Calculated properties

1. Cl1 I2 Rb3 (space group No. 164): r2SCAN+rVV10 Rb-projected mean phonon frequency 71 cm⁻¹, I-projected mean phonon frequency 57 cm⁻¹, Cl-projected mean phonon frequency 107 cm⁻¹